1. hydroxylated monoclinic HfO2(-111), with 2.3 terminal OH and 2.3 bridging OH per nm², surface Hf atom (bonded to 6 O, and to N of the adsorbate; 1.8 Å below the adsorbate-free surface's top heavy atom) beside the adsorbed product of the step O-Zr(C5H5)(NMe2)2* + H2O → O-Zr(C5H5)(NMe2)(OH)* + HNMe2 (earlier: ZrCp(NMe2)3 binds at O-H and loses NMe2 as HNMe2), coverage 0.76 per nm²: r2SCAN ΔSCF on r2SCAN+rVV10 geometries (remark: its lab check passed, but had no case like this; its calibration, in a metal, may not carry over; the product may have lower forms; less sure for a transition metal in a compound) Hf 4f7/2 BE (vs. E_vac of the adsorbate-free surface, one-point calibration to experiment) 21.35 eV